Computed values

We ran r2SCAN on rhombohedral Ge$_{2}$SiSn$_{2}$ (R3m) (biaxially strained by +2.4% in the (0001) plane, cell otherwise fixed) and found that its mean distance to the closest neighbouring atom is 2.570 Å, its shortest bond length from Si to its first coordination sphere is 2.417 Å and its maximum distance from Si to its first-shell neighbors is 2.643 Å.
When ZrTi2PtSi4 (Pm) (+1.6% biaxial strain in the (001) plane, other dimensions held) is calculated with PBEsol, the mean density of states in a window of roughly ±0.2 eV centred on E$_{F}$ is 0.590 states/eV per atom, the E(ε) − E(0) is 8.068 meV/atom and the mean in-plane stress σ$_{∥}$ (positive = tensile) is 5.246 GPa.
We ran MACE-MPA-0 (machine-learned potential) on trigonal NbTa$_{5}$ (P$\bar{3}$m1) and found that its second-order elastic constant C$_{44}$ is 33.64 GPa, its Poisson's ratio (Voigt–Reuss–Hill average) is 0.422, its polycrystalline P-wave velocity is 3.951 km s⁻¹, its polycrystalline transverse sound velocity is 1.450 km s⁻¹ and its Debye characteristic temperature from elastic data is 186.0 K.
We ran LDA on KSnP (P63mc) and found that its electron effective mass m* is 0.31 m_e.
When orthorhombic Co$_{2}$CrMnZr$_{2}$ (Cmcm) is calculated with PBEsol (remark: doubtful), the density is 8.184 g/cc, the mean distance to the closest neighbouring atom is 2.539 Å, the cell length a is 5.005 Å, the lattice constant b is 8.485 Å, the c lattice constant is 7.784 Å and the mean bond length between the Co site and its 12 nearest neighbours is 2.657 Å.
When tetragonal AlCo$_{2}$Cu$_{2}$Ti$_{2}$Zn (P$\bar{4}$m2) (in the Ti$_{2}$Ir$_{2}$Co$_{2}$ZnAl lattice) is calculated with r2SCAN, the bulk elastic modulus is 132 GPa.
When triclinic C$_{8}$H$_{9}$NSe (P$\bar{1}$) is calculated with HSE06+D3(BJ), the calculated energy band gap is 2.91 eV.
We ran PBEsol on trigonal Ba$_{3}$Fe$_{2}$NbS$_{9}$ (P$\bar{3}$m1) and found that its magnetic moment is 0.45 Bohr magnetons per atom.
We ran PBEsol+SOC on CrNi6Si (P4/mmm) and found that its mean density of states in a window of roughly ±0.2 eV centred on E$_{F}$ is 0.947 states/eV per atom, its maximum local spin moment is 1.753 μ_B and its largest absolute orbital contribution to an atom's magnetic moment is 0.006 μ_B.
When triclinic C$_{10}$H$_{10}$O$_{4}$Te$_{2}$ (P$\bar{1}$) is calculated with rVV10, the atomic volume is 11.3 Å³ per atom.
We ran HSE06 on triclinic AgCdCuSe$_{2}$SiTe$_{2}$ (P1) and found that its calculated smallest direct gap is 1.219 eV.
When monoclinic CuPt (C2) is calculated with SevenNet-0 (machine-learned potential), the ΔE$_{f}$ is -0.15 eV/atom.
When monoclinic GeMg$_{2}$O$_{4}$Zn (C2/m) is calculated with MACE-MPA-0 (machine-learned potential), the Hill-averaged shear modulus G$_{H}$ is 53.45 GPa, the Young's modulus (Voigt–Reuss–Hill average) is 142.0 GPa, the Poisson's ratio (Voigt–Reuss–Hill average) is 0.329, the polycrystalline P-wave velocity is 6.595 km s⁻¹, the polycrystalline transverse sound velocity is 3.333 km s⁻¹ and the Debye characteristic temperature from elastic data is 503.1 K.
We ran r2SCAN on orthorhombic BCePRu$_{2}$ (Cmcm) and found that its mean density of states in a window of roughly ±0.2 eV centred on E$_{F}$ is 0.934 states/eV per atom, its Hill-averaged shear modulus G$_{H}$ is 69.45 GPa, its Young's modulus (Voigt–Reuss–Hill average) is 185.7 GPa, its Poisson's ratio (Voigt–Reuss–Hill average) is 0.337, its polycrystalline P-wave velocity is 5.829 km s⁻¹ and its polycrystalline transverse sound velocity is 2.893 km s⁻¹.
We ran r2SCAN on tetragonal As$_{3}$GaIn$_{3}$P (P4/mmm) and found that its atomic volume is 21.5 Å³ per atom.
When monoclinic Al$_{5}$Co$_{6}$Ga$_{3}$ (Pm) (Pm atomic arrangement with 58% mixed pairs) is calculated with r2SCAN, the ΔE$_{f}$ is -0.33 eV/atom.